DFT results

With optB88-vdW, we obtain for a sheet of SnPtTeSSe2 (remark: doubtful) an ionisation energy of 5.44 eV. Calculations on a neutral Sn vacancy in Cd2SnGeO6 (space group R3) (40-atom cell) with PBE yield a total spin moment per cell of 3.949 μB and a max. atomic spin moment m_s of 0.317 μB.